Simulation summary

Task: estimate the hybrid DFT (HSE06) result for NiRhF$_{6}$ (R$\bar{3}$, No. 148).
Answer: calculated maximum bandgap in the neighbourhood of the Fermi energy 2.213 eV, calculated E$_{LUMO}$ − E$_{HOMO}$ 2.213 eV and highest spin magnetic moment among all atomic sites 1.810 μB

Task: estimate the HISS result for Ge$_{8}$S$_{3}$SeTe$_{4}$ (P1, No. 1).
Answer: calculated maximum bandgap in the neighbourhood of the Fermi energy 0.881 eV and calculated E$_{LUMO}$ − E$_{HOMO}$ 0.881 eV

Task: estimate the HISS result for a sheet of Pt2SSe3.
Answer: calculated maximum bandgap in the neighbourhood of the Fermi energy 2.323 eV and calculated E$_{LUMO}$ − E$_{HOMO}$ 2.323 eV

Task: estimate the DFT (LDA) result for a neutral Sn vacancy in SnSCNF (Pnma) (40-atom cell).
Answer: calculated maximum bandgap in the neighbourhood of the Fermi energy 2.172 eV and calculated E$_{LUMO}$ − E$_{HOMO}$ 0.062 eV